We ran DFT (PBEsol) on the (100) facet of InGa4As2Sb3 (#119) (8.5 Å film) and found that its CBM depth below vacuum is 4.19 eV.
When neutral v_O (site 5 of 6) in SrBiNO5 (#1) (32-atom cell, from the pure elements) is calculated with MS-B86bl (remark: doubtful: it includes the strain energy of another functional's geometry), the ΔEf is 3.61 eV.
When the (100) facet of BaSrCdPBi (#36) (4.6 Å film) is calculated with vdW-DF-cx, the ionization potential (IP) is 2.88 eV.
We ran DFT (r2SCAN) on Ti_V in L12 VCo3 (1 in 8) and found that its D(E) averaged from about 0.4 eV below to about 0.4 eV above EF is 0.815 states/eV per atom.